Simulation summary

Crystal & Case & Functional & Remark & Length of the shortest titanium–iodine bond [angstrom] & Maximum bond distance r$_{max}$(Ti–I) [angstrom] & Ti–Si bond length to the surface [angstrom] & Height z (z = 0 at the top heavy atom of the adsorbate-free surface) [angstrom] \\
\hline
clean (100) surface of silicon with p(2×2) ordering of buckled dimers & Ti atom (bonded to 4 I, and to Si of the surface) of intact adsorbed TiI4, θ = 0.85 nm⁻² & r2SCAN+rVV10 & at best metastable, as a reacted form is lower & 2.63 & 2.95 & 2.54 & 2.2 \\